Computed values

Compound  Space group  Method  Calculated band gap [eV]
Ga1 Pt1 Zn2  P63/mmc, no. 194  BLYP  0.00